the Ti$_2$AlN(0001) [P6$_3$/mmc]/GeO$_2$(10$\bar{1}$1) [P3$_1$21] interface was studied in r2SCAN+rVV10 (remark: this method failed a lab check: work of separation), where its work of separation W$_{sep}$ equals 3.37 J/m^2.

Within r2SCAN+rVV10, I4/mcm Zr2Ni(110) on Fm-3m K2Pt(111) (remark: this method failed a lab check: work of separation) is found to have a work of separation W$_{sep}$ of 2.03 J/m^2.

Within r2SCAN+rVV10, the Sn(110) [I4$_1$/amd]/Sr$_3$P$_2$O$_8$(01$\bar{1}$5) [R$\bar{3}$m] interface (remark: this method failed a lab check: work of separation) is found to have a work of separation W$_{sep}$ of 0.42 J/m^2.

Within r2SCAN+rVV10, a Ti(0001) coating on AlF$_3$(01$\bar{1}$2) (remark: this method failed a lab check: a work of adhesion's change between two substrates) is found to have a work of separation W$_{sep}$ of 1.39 J/m^2, a work of adhesion (capped at twice the metal surface energy) of 1.39 J/m^2 and a wetting angle of 115 degrees.

the KAuO$_2$(010) [Pmmm]/CaNb$_2$O$_4$(100) [Pbcm] interface was studied in r2SCAN+rVV10, where its work of separation W$_{sep}$ equals 1.68 J/m^2, its minimum distance across the interface d$_{min}$ equals 2.00 angstrom and its dipole potential step across the interface equals -1.90 eV.

the Ni(111) [Fm$\bar{3}$m]/Mg$_4$Ta$_2$O$_9$(0001) [P$\bar{3}$c1] interface was studied in r2SCAN+rVV10 (remark: this method failed a lab check: work of separation), where its work of separation W$_{sep}$ equals 0.85 J/m^2.

P-4m2 InGaP2(001) [zincblende (100)] on C2221 BaNb2O6(021) was studied in r2SCAN+rVV10, where its work of separation W$_{sep}$ equals 0.63 J/m^2, its minimum distance across the interface d$_{min}$ equals 1.91 angstrom and its dipole potential step across the interface equals 2.01 eV.

Within r2SCAN+rVV10, the GeTe(11$\bar{2}$0) [R3m]/PdSe$_2$(001) [Pbca] interface is found to have a work of separation W$_{sep}$ of 0.34 J/m^2, a minimum distance across the interface d$_{min}$ of 3.03 angstrom and a dipole potential step across the interface of -0.13 eV.

the AlInAs$_2$(100) [P$\bar{4}$m2] [zincblende (110)]/La$_2$SiO$_5$(10$\bar{1}$) [P2$_1$/c] interface was studied in r2SCAN+rVV10, where its work of separation W$_{sep}$ equals 1.25 J/m^2, its minimum distance across the interface d$_{min}$ equals 1.79 angstrom and its dipole potential step across the interface equals 1.70 eV.

the Ni$_3$P(110) [I$\bar{4}$]/Cu$_2$ZnSiTe$_4$(001) [I$\bar{4}$2m] interface was studied in r2SCAN+rVV10 (remark: this method failed a lab check: work of separation), where its work of separation W$_{sep}$ equals 1.16 J/m^2.

Within r2SCAN+rVV10, the MoB$_2$(01$\bar{1}$2) [R$\bar{3}$m]/Rb$_2$PtC$_2$(10$\bar{1}$0) [P$\bar{3}$m1] interface (remark: this method failed a lab check: work of separation) is found to have a work of separation W$_{sep}$ of 0.87 J/m^2.

Within r2SCAN+rVV10, the InAs(110) [F$\bar{4}$3m]/AgInSe$_2$(110) [I$\bar{4}$2d] interface is found to have an ideal work of separation of 1.12 J/m^2, a closest atomic contact across the interface of 2.53 angstrom and a potential energy step across the interfacial dipole layer of -0.35 eV.

the Ba$_2$NF(10$\bar{1}$4) [R$\bar{3}$m]/In$_2$S$_3$(001) [I4$_1$/amd] interface was studied in r2SCAN+rVV10, where its work of separation W$_{sep}$ equals 1.14 J/m^2 and its minimum distance across the interface d$_{min}$ equals 2.26 angstrom.

Within r2SCAN+rVV10, the Ni$_3$N(0001) [P6$_3$22]/SrNiF$_6$(11$\bar{2}$0) [R$\bar{3}$m] interface (remark: this method failed a lab check: work of separation) is found to have a work of separation W$_{sep}$ of 2.21 J/m^2.

the CoF$_2$(100) [P4$_2$/mnm]/YFeO$_3$(001) [Pnma] interface was studied in r2SCAN+rVV10, where its work of separation W$_{sep}$ equals 2.13 J/m^2, its minimum distance across the interface d$_{min}$ equals 1.91 angstrom and its dipole potential step across the interface equals 1.69 eV.

the Ta$_2$AlC(0001) [P6$_3$/mmc]/MgO(100) [Fm$\bar{3}$m] interface was studied in r2SCAN+rVV10 (remark: this method failed a lab check: work of separation), where its work of separation W$_{sep}$ equals 0.89 J/m^2.

Within r2SCAN+rVV10, CuAu(101) on CdF2(110) (fluorite structure) (remark: this method failed a lab check: a work of adhesion's change between two substrates) is found to have a work of separation W$_{sep}$ of 0.96 J/m^2, a work of adhesion (capped at twice the metal surface energy) of 0.96 J/m^2 and a wetting angle of 109 degrees.

a Mo(110) coating on B-terminated HfB$_2$(0001) was studied in r2SCAN+rVV10, where its work of separation W$_{sep}$ equals 5.72 J/m^2, its work of adhesion (capped at twice the metal surface energy) equals 5.72 J/m^2, its wetting angle equals 46 degrees and its vertical distance across the interface equals 1.87 angstrom.

Within r2SCAN+rVV10, the CsS(011) [Immm]/CuAlS$_2$(101) [I$\bar{4}$2d] interface is found to have a work of separation W$_{sep}$ of 0.77 J/m^2, a minimum distance across the interface d$_{min}$ of 2.36 angstrom and a dipole potential step across the interface of -3.89 eV.

Within r2SCAN+rVV10, P42/n Nb3Si(100) on Fm-3m Pt(111) is found to have a work of separation W$_{sep}$ of 5.40 J/m^2, a minimum distance across the interface d$_{min}$ of 2.37 angstrom and a ΔΦ (Nb$_3$Si relative to Pt) of -2.13 eV.

the ScAl$_3$(110) [Pm$\bar{3}$m]/CuAlTe$_2$(110) [I$\bar{4}$2d] interface was studied in r2SCAN+rVV10 (remark: this method failed a lab check: work of separation), where its work of separation W$_{sep}$ equals 1.47 J/m^2.

Within r2SCAN+rVV10, the AlP(110) [F$\bar{4}$3m]/PbS(100) [Fm$\bar{3}$m] interface is found to have a work of separation W$_{sep}$ of 0.66 J/m^2, a minimum distance across the interface d$_{min}$ of 2.27 angstrom and a dipole potential step across the interface of 1.34 eV.

Within r2SCAN+rVV10, the NiTe$_2$(0001) [P$\bar{3}$m1]/Sr$_2$TiO$_4$(001) [I4/mmm] interface (remark: this method failed a lab check: work of separation) is found to have a work of separation W$_{sep}$ of 0.43 J/m^2.

Within r2SCAN+rVV10, Au(111) on MgSiN2(010) (β-NaFeO2 structure) (remark: this method failed its lab check) is found to have a work of separation W$_{sep}$ of 1.24 J/m^2, a work of adhesion (capped at twice the metal surface energy) of 1.24 J/m^2 and a wetting angle of 89 degrees.